Computed values

r2SCAN ΔSCF on r2SCAN+rVV10 geometries gives a surface Mo atom (bonded to H and 10 Mo, and to Ga of the adsorbate; 0.1 Å above the adsorbate-free surface's top heavy atom) beside intact adsorbed GaEt3 on pristine Mo(110) (adsorption density 0.89 nm⁻²) (remark: its lab check passed, but had no case like this; at best metastable, as a reacted form is lower) a BE(Mo 3d5/2) relative to the Fermi edge with single-line experimental calibration of 227.79 eV, an EB(Mo 3d5/2) − EB(substrate Mo 3d5/2) of -0.11 eV, an initial-state part of BE(Mo 3d5/2) − BE(substrate Mo 3d5/2) of 0.03 eV and a final-state component of the Mo 3d5/2 CLS (referenced to the substrate line) of -0.14 eV.